Simulation summary

crystal & system & method & remark & core-level C 1s binding-energy shift (relative to C bonded to 3 H and Si in gaseous SiMe3(NC4H8)) [eV] & initial-state part of the C 1s shift (relative to C bonded to 3 H and Si in gaseous SiMe3(NC4H8)) [eV] & final-state (screening) part of the C 1s shift (relative to C bonded to 3 H and Si in gaseous SiMe3(NC4H8)) [eV] \\
\hline
dehydrated a-SiO₂ surface carrying free OH groups (1.4 per nm²) alongside strained, exposed Si atoms & C atom (bonded to 3 H and Si; one of 3 alike) of intact adsorbed trimethyl(pyrrolidino)silane, surface coverage 0.69 nm⁻² & r2SCAN ΔSCF on r2SCAN+rVV10 geometries & not checked against measurements; one small patch, and a learned potential made the glass; the surface is metastable, as it has a lower form & 0.87 & 1.61 & -0.74 \\